Compound & System & Functional & Barrier to diffusion through the crystal [RT] \\
\hline
ATS-type SiO2 at 365 K and 8 bar & CF4 alone & VASP (rev-vdW-DF2) & 1.62 \\